DFT results

We ran HSE06 on SnGeSi6 [I-4] (+2.4% biaxial strain in the (100) plane, other dimensions held) and found that its calculated bandgap is 1.0 eV.

When AlNi2Cu5 [C2/m, No. 12] is calculated with PET-OMAD-S (machine-learned potential), the volume is 11 Å^3/atom.

We ran PET-OMAD-S (machine-learned potential) on Pt2Sn5 [R-3m, No. 166] and found that its c44 is 17.08 GPa, its ν_VRH is 0.414, its polycrystalline P-wave velocity is 3.193 km/s, its aggregate shear-wave velocity VS is 1.224 km/s and its Debye temperature from elastic wave velocities is 144.6 K.

We ran r²SCAN on NbGe2O6 [P-31m, No. 162] (remark: doubtful: a missing or small moment may come from starting with too little spin, or none) and found that its formation energy is -2.1 eV per atom.